According to DFT (PBE), Ni$_{7}$Zn$_{6}$Ge$_{2}$ (space group Fd-3m, No. 227) has a heat of formation of -0.2 eV/atom.